r²SCAN predicts that Co5Pt4 [Fm-3m, #225] has a net moment of 1.21 μB/atom. r²SCAN+U gives Ti2O3 [Pbca, #61] a largest atomic moment of 0.65 μB, a magnetisation of 0.00 T and a lead of parallel spins over the best other order of -14 meV per magnetic atom. r²SCAN gives Ta3NbMo2C2N4 [Amm2, #38] a bulk modulus of 354 GPa. r²SCAN gives Tc6RuPt [P-6m2, #187] a bulk modulus of 313 GPa. HSE06 predicts that Al6TeO12 [C2/m, #12] has a theoretical band gap with spin-orbit coupling of 4.11 eV, a density of 4.27 g/cm³ and an energy above competing phases of 43 meV/atom. r²SCAN+rVV10 gives TlScS2 [R-3m, #166] a net moment of 0.00 μB/atom. r²SCAN gives defect pyrochlore TlTaO3 a theoretical least direct gap of 1.45 eV. phonons alone in r²SCAN, at 300 K predicts that B1 ScSe has a mean free path of electrons at 300 K in r2SCAN, with any correction for spin-orbit coupling of 1.8 nm and a phonon-limited resistivity at 300 K in r2SCAN, with any correction for spin-orbit coupling of 55.80 μΩ cm. G₀W₀@r²SCAN gives ScZrTe3 [Imm2, #44] (start: r²SCAN) a lifetime of electrons at 2 eV by G0W0 of 2.2 fs, an inelastic mean free path of electrons at 2 eV by G0W0 of 0.5 nm, a lifetime of holes at 2 eV by G0W0 of 10.8 fs, an inelastic mean free path of holes at 2 eV by G0W0 of 3.6 nm and an inelastic mean free path of electrons at 5 eV by G0W0 of 1.0 nm. G₀W₀@r²SCAN predicts that K2NaAlH2F4 [I4/mmm, #139] has a theoretical excess of the least direct gap over the band gap by G0W0, before the exciton of 0.19 eV. r²SCAN+U predicts that KCuO2 [Immm, #71] has a theoretical band gap of 1.44 eV. r²SCAN+rVV10 predicts that In4Al2S9 [P63cm] has a shear modulus of 24 GPa and a Young's modulus of 62 GPa.